{"compound": "monoclinic InIrY", "space_group": "C2/m, No. 12", "system": "constrained to the YCoIn lattice", "method": "r2SCAN", "mean nearest-neighbour distance [Å]": 2.646, "average of the 9 shortest interatomic distances from the Ir site [Å]": 2.755}
{"compound": "orthorhombic Ni2PtCo3W2", "space_group": "Pmm2, No. 25", "system": "uniaxial strain ∥ [001]: +1.5%, transverse dimensions constant", "method": "HSE06", "mean density of states in a window of roughly ±0.2 eV centred on E_F [states/eV per atom]": 0.448, "E(ε) − E(0) [meV per atom]": 3.289, "axial stress under uniaxial loading (tensile positive) [GPa]": 5.569}
{"compound": "tetragonal Al2CdTe4", "space_group": "P-42m, No. 111", "method": "HSE06", "elastic modulus C33 [GPa]": 43.64, "elastic modulus C44 [GPa]": 20.17, "VRH Poisson's ratio": 0.274, "polycrystalline longitudinal sound velocity [km s⁻¹]": 3.373, "S-wave velocity of the polycrystalline material [km s⁻¹]": 1.882, "θ_D from elastic constants [K]": 194.8}
{"compound": "orthorhombic ordered Cd0.25Mg0.75Te", "space_group": "Pmm2, No. 25", "method": "HLE17", "hole eff. mass (directional harmonic avg.) [mₑ]": 0.498, "median ħω of optical transitions [eV]": 5.623}
{"compound": "rhombohedral MgGaInO4", "space_group": "R3m, No. 160", "method": "rVV10", "calculated minimum vertical band gap [eV]": 2.196}
{"compound": "tetragonal AlPt2Mg", "space_group": "P4/mmm, No. 123", "method": "RPA@r2SCAN", "formation enthalpy [eV/atom]": -0.99}
{"compound": "tetragonal BiCu2In2Sb", "space_group": "P-4m2, No. 115", "method": "HSE06", "calculated energy gap [eV]": 0.00}
{"compound": "rhombohedral Ga2Co4MnV", "space_group": "R3m, No. 160", "system": "R3m ordering, 25% unlike pairs", "method": "r2SCAN", "net spin moment [μ_B/atom]": 0.86}
{"compound": "trigonal B6PAs3Sb2", "space_group": "P3m1, No. 156", "method": "PBEsol", "atomic volume [Å³/atom]": 14.7}
{"compound": "monoclinic InNF", "space_group": "C2/m, No. 12", "method": "LDA", "electron band mass [mₑ]": 1.33}
{"compound": "rhombohedral ZnCo2Mn", "space_group": "R-3m, No. 166", "method": "MACE-MPA-0 (machine-learned potential)", "remark": "not the ground state", "atomic volume [Å³/atom]": 11.9}
{"compound": "tetragonal Zn2Au2Sr", "space_group": "P4/nmm, No. 129", "method": "LDA", "remark": "doubtful: it relaxed to a cell whose proportions differ from the given one's by over 8%", "atomic volume [Å³/atom]": 20.1}
{"compound": "monoclinic C10H4Cl2N4Se4", "space_group": "P21/c, No. 14", "method": "r2SCAN+D3(BJ)-ATM", "atomic volume [Å³/atom]": 14.7}
{"compound": "tetragonal Ag4Mo", "space_group": "I4/m, No. 87", "method": "LDA", "remark": "doubtful: the run may have ended in a false, metastable or unconverged electronic or spin state", "mean density of states in a window of roughly ±0.2 eV centred on E_F [states/eV per atom]": 1.361, "largest on-site spin moment [Bohr magnetons]": 0.001}
{"compound": "Ti2Ag3Al3", "space_group": "Pmmm", "method": "HSE06", "mean density of states in a window of roughly ±0.2 eV centred on E_F [states/eV per atom]": 0.492}
{"compound": "Bi3SbS2Te4", "space_group": "R3m", "method": "TPSSh", "calculated energy gap [eV]": 1.04}